{"formula": "α-cristobalite SiO2(101) with 4.9 single silanols per nm²", "case": "reaction O-H* + Ge2H6 → O-GeH3* + GeH4 (first ligand exchange; GeH3 = germyl), 1.63 nm² cell", "xc": "r2SCAN+rVV10", "highest occupied level of the slab (before the step, relative to vacuum) [eV]": -8.31, "lowest unoccupied level of the slab (before the step, relative to vacuum) [eV]": -1.60, "change in the cell's outward dipole (at the transition state, from the surface before the step) [e Å]": -0.05}